Simulation summary

r²SCAN molecular dynamics predicts that one impact of a neutral 15 eV Ar atom on clean (100) surface of MgO (incident along the normal, aimed at a point 0.1 Å from the highest Mg atom, on a line that passes 0.10 Å from Mg at the top and 0.09 Å from O 2.1 Å below the top, slab at 0 K, depths below the host's highest atom, negative above it) (remark: the total energy wasn't well conserved; one trajectory, not a mean) has a change in potential energy ΔU at t = 97 fs of 6.39 eV, a change in potential energy ΔU at t = 115 fs of 5.51 eV, a change in potential energy ΔU at t = 130 fs of 5.66 eV, a change in potential energy ΔU at t = 145 fs of 5.05 eV and a change in potential energy ΔU at t = 187 fs of 6.12 eV.
r²SCAN molecular dynamics predicts that the recoil ejection of CuO from the surface of initially bare Cu(111), then modified (added O: 9.1 per nm²) (kick along the outward normal to the group CuO as a whole with ligands that it shared with its neighbours, which has 6 Cu-Cu, 1 Cu-O and 2 O-Cu bonds to the surface and whose Cu lies 0.75 Å below the highest atom, 0.66 nm² cell at 0 K, one trajectory after a recoil of 11.09 eV) (remark: may be off, as the trajectory didn't conserve energy well) has a change in potential energy ΔU at t = 10.03 fs of 1.10 eV, a change in potential energy ΔU at t = 21.1 fs of 2.66 eV, a change in potential energy ΔU at t = 32.97 fs of 4.13 eV, a change in potential energy ΔU at t = 48.4 fs of 5.52 eV, a change in potential energy ΔU at t = 63.94 fs of 6.47 eV and a change in potential energy ΔU at t = 81.58 fs of 7.28 eV.
r²SCAN molecular dynamics gives one impact of a neutral 50 eV Ar atom on pristine tungsten (110) surface (incident at 75° from the normal, on a line that passes 1.83 Å from W at the top and 1.43 Å from W at the top, slab at 0 K, depths below the host's highest atom, negative above it) (remark: one trajectory, not a mean) a change in potential energy ΔU at t = 25.9 fs of 0.02 eV, a change in potential energy ΔU at t = 30.1 fs of 0.11 eV, a change in potential energy ΔU at t = 63.9 fs of 2.41 eV, a change in potential energy ΔU at t = 78.6 fs of 3.70 eV, a change in potential energy ΔU at t = 89.9 fs of 1.98 eV and a change in potential energy ΔU at t = 119.6 fs of 0.49 eV.
r²SCAN molecular dynamics gives the recoil ejection of H from the surface of silicon (110) terminated by hydrogen on each top silicon atom, then given 9.6 more hydrogen atoms per nm² (kick along the outward normal to the H atom, which has 1 H-Si bond to the surface and is outermost, 1.25 nm² cell at 0 K, one trajectory after a recoil of 3.933 eV) a change in potential energy ΔU at t = 2.07 fs of 1.15 eV, a change in potential energy ΔU at t = 4.78 fs of 2.62 eV, a change in potential energy ΔU at t = 8.86 fs of 3.29 eV and a change in potential energy ΔU at t = 14.74 fs of 3.55 eV.
r²SCAN molecular dynamics gives the recoil ejection of F from the surface of α-cristobalite SiO2(101) surface with 4.9 F atoms per nm² (kick 50° from the outward normal at a random open azimuth to the F atom, which has 1 F-Si bond to the surface and is outermost, 1.63 nm² cell at 0 K, one trajectory after a recoil of 8.901 eV) a change in potential energy ΔU at t = 10.42 fs of 3.48 eV, a change in potential energy ΔU at t = 26.93 fs of 6.31 eV, a change in potential energy ΔU at t = 54.54 fs of 7.27 eV, a change in potential energy ΔU at t = 78.94 fs of 7.28 eV and a change in potential energy ΔU at t = 106.19 fs of 7.20 eV.
r²SCAN molecular dynamics predicts that the recoil ejection of HfCl3 from the surface of initially bare amorphous HfO2, then with 5.0 HCl per nm² added (kick along the outward normal to the group HfCl3 as a whole with ligands that it shared with its neighbours, which has 3 Hf-O and 2 Cl-Hf bonds to the surface and whose Hf lies 2.27 Å below the highest atom, 1.19 nm² cell at 0 K, one trajectory after a recoil of 11.77 eV) (remark: may be off, as the trajectory didn't conserve energy well; a learned potential made the glass) has a change in potential energy ΔU at t = 231.97 fs of 7.71 eV, a change in potential energy ΔU at t = 280.81 fs of 7.72 eV and a change in potential energy ΔU at t = 336.7 fs of 7.23 eV.
r²SCAN molecular dynamics predicts that the recoil ejection of Al from the surface of clean Al(100) surface after addition of 0.8 F/nm² (kick along the outward normal to the Al atom, which has 8 Al-Al and 1 Al-F bonds to the surface and lies 1.16 Å below the highest atom, 1.27 nm² cell at 0 K, one trajectory after a recoil of 4.996 eV) has a change in potential energy ΔU at t = 9 fs of 0.60 eV, a change in potential energy ΔU at t = 19.08 fs of 0.75 eV, a change in potential energy ΔU at t = 29.83 fs of 1.24 eV, a change in potential energy ΔU at t = 41.45 fs of 1.81 eV, a change in potential energy ΔU at t = 51.93 fs of 2.16 eV and a change in potential energy ΔU at t = 65.77 fs of 2.77 eV.
r²SCAN molecular dynamics predicts that one impact of a neutral 50 eV Ar atom on clean (100) surface of TiN (incident along the normal, aimed at a point 0.1 Å from the highest Ti atom, on a line that passes 0.10 Å from Ti 0.2 Å below the top and 0.10 Å from N 2.2 Å below the top, slab at 0 K, depths below the host's highest atom, negative above it) (remark: one trajectory, not a mean) has a change in potential energy ΔU at t = 30.2 fs of 16.65 eV, a change in potential energy ΔU at t = 46.9 fs of 22.65 eV, a change in potential energy ΔU at t = 61.9 fs of 30.84 eV, a change in potential energy ΔU at t = 75.8 fs of 29.60 eV, a change in potential energy ΔU at t = 90.8 fs of 30.15 eV and a change in potential energy ΔU at t = 106.1 fs of 27.65 eV.
r²SCAN molecular dynamics gives the recoil ejection of O from the surface of reconstructed variant of F-bearing amorphous Al2O3 (kick along the outward normal to the O atom, which has 2 O-Al bonds to the surface and lies 2.28 Å below the highest atom, 1.11 nm² cell at 0 K, one trajectory after a recoil of 10.96 eV) (remark: a learned potential made the glass) a change in potential energy ΔU at t = 4.78 fs of 1.42 eV, a change in potential energy ΔU at t = 10.21 fs of 4.37 eV, a change in potential energy ΔU at t = 15.92 fs of 6.66 eV, a change in potential energy ΔU at t = 25.48 fs of 8.29 eV, a change in potential energy ΔU at t = 38.09 fs of 9.28 eV and a change in potential energy ΔU at t = 57.62 fs of 9.87 eV.
r²SCAN molecular dynamics gives the recoil ejection of MoS from the surface of clean Mo(100) surface after addition of 7.6 S/nm² (kick along the outward normal to the group MoS as a whole with ligands that it shared with its neighbours, which has 9 Mo-Mo, 3 Mo-S and 4 S-Mo bonds to the surface and whose Mo lies 1.25 Å below the highest atom, 0.79 nm² cell at 0 K, one trajectory after a recoil of 10.25 eV) a change in potential energy ΔU at t = 145.3 fs of 7.64 eV, a change in potential energy ΔU at t = 181.69 fs of 7.79 eV and a change in potential energy ΔU at t = 223.14 fs of 8.15 eV.
r²SCAN molecular dynamics gives the recoil ejection of C from the surface of 4H-SiC(0001) (H-covered, one H atop each uppermost Si) (kick 50° from the outward normal at a random open azimuth to the C atom, which has 4 C-Si bonds to the surface and lies 2.10 Å below the highest atom, 0.98 nm² cell at 0 K, one trajectory after a recoil of 21.06 eV) a change in potential energy ΔU at t = 47.19 fs of 15.61 eV, a change in potential energy ΔU at t = 56.82 fs of 16.49 eV, a change in potential energy ΔU at t = 68.33 fs of 16.65 eV and a change in potential energy ΔU at t = 80.17 fs of 16.41 eV.
r²SCAN molecular dynamics gives one impact of a neutral 25 eV Ne atom on free monolayer of h-BN (incident along the normal, on a line that passes 0.71 Å from B at the top and 0.73 Å from N at the top, slab at 0 K, depths below the host's highest atom, negative above it) (remark: one trajectory, not a mean) a change in potential energy ΔU at t = 0.8 fs of 0.00 eV, a change in potential energy ΔU at t = 5 fs of 0.30 eV, a change in potential energy ΔU at t = 9.3 fs of 2.98 eV, a change in potential energy ΔU at t = 14.7 fs of 12.73 eV, a change in potential energy ΔU at t = 35.5 fs of 14.29 eV and a change in potential energy ΔU at t = 52.9 fs of 13.32 eV.
r²SCAN molecular dynamics predicts that the recoil ejection of GaCl from the surface of pristine GaAs(110) after an uptake of 1.5 Cl atoms nm⁻² (kick along the outward normal to the group GaCl as a whole, which has 3 Ga-As bonds to the surface and whose Ga lies 1.79 Å below the highest atom, 1.35 nm² cell at 0 K, one trajectory after a recoil of 5.022 eV) has a change in potential energy ΔU at t = 292.51 fs of 3.92 eV.
r²SCAN molecular dynamics predicts that one impact of a neutral 15 eV Ar atom on GaN(0001) with three Cl for every four top Ga atoms (incident along the normal, aimed at a point 0.1 Å from the highest Ga atom, on a line that passes 1.78 Å from Cl 1.8 Å above the top and 1.85 Å from Cl 1.8 Å above the top, slab at 0 K, depths below the host's highest atom, negative above it) (remark: one trajectory, not a mean) has a change in potential energy ΔU at t = 46.9 fs of 5.93 eV, a change in potential energy ΔU at t = 63.7 fs of 6.35 eV, a change in potential energy ΔU at t = 142.3 fs of 8.58 eV, a change in potential energy ΔU at t = 206.8 fs of 6.78 eV, a change in potential energy ΔU at t = 293.8 fs of 6.60 eV and a change in potential energy ΔU at t = 344.4 fs of 4.40 eV.
r²SCAN molecular dynamics predicts that the recoil ejection of MoO from the surface of single-layer MoS2 in which S has been replaced by O at a density of 0.7 per square nanometre (kick along the outward normal to the group MoO as a whole with ligands that it shared with its neighbours, which has 5 Mo-S and 2 O-Mo bonds to the surface and whose Mo lies 1.63 Å below the highest atom, 1.40 nm² cell at 0 K, one trajectory after a recoil of 19.47 eV) has a change in potential energy ΔU at t = 98.91 fs of 11.45 eV, a change in potential energy ΔU at t = 118.22 fs of 13.43 eV, a change in potential energy ΔU at t = 140.23 fs of 14.64 eV, a change in potential energy ΔU at t = 166.65 fs of 14.92 eV, a change in potential energy ΔU at t = 199.31 fs of 14.63 eV and a change in potential energy ΔU at t = 238.52 fs of 14.95 eV.
r²SCAN molecular dynamics gives one impact of a neutral 25 eV Ne atom on rearranged form of bare β-Si3N4(0001) (incident along the normal, aimed at a point 0.1 Å from the highest Si atom, on a line that passes 0.10 Å from Si 0.6 Å below the top and 1.66 Å from N at the top, slab at 0 K, depths below the host's highest atom, negative above it) (remark: one trajectory, not a mean) a change in potential energy ΔU at t = 35.7 fs of 11.62 eV, a change in potential energy ΔU at t = 45.1 fs of 13.84 eV, a change in potential energy ΔU at t = 54.4 fs of 13.88 eV, a change in potential energy ΔU at t = 94.8 fs of 8.77 eV and a change in potential energy ΔU at t = 176.5 fs of 6.95 eV.